Computed values

amorphous InGaZnO₄, Zn atom (bonded to 4 O; 2.71 Å from the defect) at interstitial H (charge -1; as a hydroxyl; nearest metals Ga at 2.3 Å, Ga at 2.4 Å, Ga at 2.7 Å, Zn at 2.7 Å and Zn at 2.7 Å) | DFT (r2SCAN) (remark: such values missed their lab check; a learned potential made the glass; the structure isn't a minimum in HSE06; it may ionize in a larger cell; metals trap two of the electrons, and in HSE06 such forms are almost never as stable as charge +1; includes a lasting rearrangement of the glass) | ⁶⁷Zn NQCC (C_Q) 27.1 MHz | electric field gradient asymmetry parameter 0.56
surface step CH₃C(CH₂)C(C)CH₂* + O* → CH₂C(C)C(CH₂)CH₂* + OH* on the (101̄5) face of ruthenium | harmonic transition-state theory on optB88-vdW//rev-vdW-DF2 (remark: the same calculation in rev-vdW-DF2 missed its lab check on barriers; the barrier may be too low, as DFT didn't follow the whole path) | log10 of the forward rate constant in s⁻¹ at 200 °C, per site at unit coverages -4.0 | log10 of the forward rate constant in s⁻¹ at 300 °C, per site at unit coverages -1.1 | log10 of the forward rate constant in s⁻¹ at 400 °C, per site at unit coverages 1.0 | log10 of the reverse rate constant in s⁻¹ at 300 °C, per site at unit coverages 2.3
alpha-quartz silicon dioxide [P3₂21, No. 154], Al_{Si}–N_{O} complex, charge 0, spin 1, about C1 symmetry, nucleus: O with 1 Si at 1.59 Å and 1 Al at 1.70 Å, 2.71 Å from the atom with the most spin | PBEsol on HSE06 geometries | isotropic ¹⁷O hyperfine constant A_iso -6.22 MHz | uniaxial hyperfine constant b of the oxygen-17 nucleus (A∥ = a + 2b) -6.84 MHz | eQV_zz/h at the ¹⁷O nucleus -2.95 MHz | net spin within the atom's Voronoi cell 0.089 electrons
reaction MoO2Br2(g) + 3/2 HCHO(g) → Mo(s) + 3/2 CO2(g) + 2 HBr(g) + 1/2 H2O(g) | CCSD(T) with measured sublimation enthalpies | enthalpy change of the reaction at 298 K -1.08 eV
monoclinic hafnium dioxide [P2₁/c, No. 14], Mo_{Hf} center, spin state with total moment 2 μB for defect charge 0 and 3 μB for defect charge -1 | hybrid DFT (HSE06) (remark: such energies were too low in their lab check) | classical (Franck-Condon) emission energy for radiative electron capture at charge 0 0.32 eV | vertical absorption energy for exciting an electron from the defect at charge -1 to the conduction band 3.06 eV
otherwise H-covered Si(001)-2×1, strained by −1.5% in its plane, reaction Cl* + H* → HCl(g) (recombinative desorption) at the two atoms of one dimer (Si-Cl and Si-H), 2.29 nm² cell | transition-state theory on ωB97M-V//r²SCAN+rVV10 (remark: r2SCAN+rVV10 missed its lab check on barriers; the products lie above the transition state; the saddle may be that of another motion) | log10[k(400 °C)/s⁻¹] -6.5 | log10[k(600 °C)/s⁻¹] -1.6 | log10[k(800 °C)/s⁻¹] 1.5 | log10[k(1000 °C)/s⁻¹] 3.6
supported Nb_3 cluster on a single layer of MoS₂, non-reacted adsorption configuration | rev-vdW-DF2 (remark: the same calculation in r2SCAN+rVV10 missed its lab check; rests on an intact structure that is metastable against reacting with the surface) | energy of the heaped or upright form less the flat-lying form 1.67 eV
the reaction CCHCHCHCC* → CCCHCHCC* + H* on Al/Ni-terminated NiAl(110) | harmonic transition-state theory on optB88-vdW//rev-vdW-DF2 (remark: the same calculation in rev-vdW-DF2 missed its lab check on barriers) | log10(k1/s⁻¹), forward step, T = 200 °C 2.9 | log10(k1/s⁻¹), forward step, T = 300 °C 4.7 | log10(k1/s⁻¹), forward step, T = 400 °C 6.0 | log10 of the reverse rate constant in s⁻¹ at 300 °C, per site at unit coverages 5.1